{"formula": "C7H10N6O8S", "sg": "P-1, no. 2", "xc": "r2SCAN+rVV10", "mean Bader basin volume (C) [Å³]": 8.4, "mean Bader basin volume (H) [Å³]": 2.8, "mean Bader basin volume (O) [Å³]": 15.7, "mean Bader basin volume (N) [Å³]": 9.8, "mean Bader basin volume (S) [Å³]": 30.2}
{"formula": "CaNi", "sg": "P63/mmc", "xc": "r2SCAN+rVV10", "mean Bader basin volume (Ca) [Å³]": 25.0, "mean Bader basin volume (Ni) [Å³]": 23.6}
{"formula": "LaRhCuSn2", "sg": "P4/nmm, no. 129", "xc": "DFT-r2SCAN", "mean Bader basin volume (La) [Å³]": 23.0, "mean Bader basin volume (Rh) [Å³]": 21.3, "mean Bader basin volume (Cu) [Å³]": 17.3, "mean Bader basin volume (Sn) [Å³]": 23.1}
{"formula": "ordered SrIn0.75Ga0.25", "sg": "Pmm2, no. 25", "xc": "DFT-r2SCAN", "mean Bader basin volume (Sr) [Å³]": 23.4, "mean Bader basin volume (In) [Å³]": 46.2, "mean Bader basin volume (Ga) [Å³]": 42.0}
{"formula": "LaRhCu2", "sg": "Pmmn, no. 59", "xc": "DFT-r2SCAN", "mean Bader basin volume (La) [Å³]": 21.2, "mean Bader basin volume (Rh) [Å³]": 20.8, "mean Bader basin volume (Cu) [Å³]": 14.7}
{"formula": "Hf4NSe5", "sg": "C2/m, no. 12", "xc": "DFT-r2SCAN", "mean Bader basin volume (Hf) [Å³]": 13.2, "mean Bader basin volume (N) [Å³]": 13.9, "mean Bader basin volume (Se) [Å³]": 27.8}
{"formula": "Cs2W(O2)4", "sg": "P21/c, no. 14", "xc": "DFT-r2SCAN", "mean Bader basin volume (Cs) [Å³]": 35.9, "mean Bader basin volume (W) [Å³]": 8.5, "mean Bader basin volume (O) [Å³]": 14.9}
{"formula": "ZnHPO4·H2O", "sg": "P-1", "xc": "r2SCAN+rVV10", "mean Bader basin volume (Zn) [Å³]": 8.9, "mean Bader basin volume (H) [Å³]": 1.7, "mean Bader basin volume (P) [Å³]": 2.8, "mean Bader basin volume (O) [Å³]": 15.2}